Simulation summary

orthorhombic ordered Ta0.25Nb0.75C (Cmmm) by DFT-r2SCAN => bulk modulus 319 GPa